Calculations on HfNb$_{4}$N$_{5}$ [Immm] (at a pressure of 4 GPa) with r²SCAN+rVV10 yield a density of states within about 0.2 eV of the Fermi level of 0.342 states/eV per atom.
With PW91, we obtain for KCu$_{3}$MnS$_{4}$ [P-43m] a density of states within about 0.2 eV of the Fermi level of 0.612 states/eV per atom, a spin polarisation near the Fermi level of 100 % and a largest spin moment on one atom of 2.566 μB.